MACE-MPA-0 (machine-learned potential) gives tetragonal Rh3CuGa4 (space group I4/mmm) (remark: doubtful: it relaxed to a cell whose proportions differ from the given one's by over 8%) a lowest optical-branch frequency at the BZ center (negative for an imaginary mode) of 49.22 cm^-1.

DFT (PBEsol) gives hexagonal Mn5Ni (space group P-62m) a lowest optical-branch frequency at the BZ center (negative for an imaginary mode) of 193.8 cm^-1.

DFT (PBEsol) predicts that cubic Ni4CuSe8 (space group F-43m) has a lowest optical-branch frequency at the BZ center (negative for an imaginary mode) of 88.49 cm^-1.

PET-OMat-S (machine-learned potential) gives orthorhombic Zr3CoGe2 (space group Pnma) a lowest optical-branch frequency at the BZ center (negative for an imaginary mode) of 37.12 cm^-1.